Calculated properties

r2SCAN on HSE06 geometries gives the Nb-Ba pair (Nb_Hf–Ba_Hf) in m-hafnia (charge -2, spin 1/2, about C1 symmetry, nucleus: Hf with 7 O at 2.05 to 2.25 Å, 3.49 Å from the atom with the most spin) (remark: hardly checked against measurements for such a metal; the isotropic part lacks core polarization) an isotropic ¹⁷⁷Hf hyperfine coupling a of 6.75 MHz and an axial ¹⁷⁷Hf hyperfine coupling b (A∥ = a + 2b) of 0.25 MHz.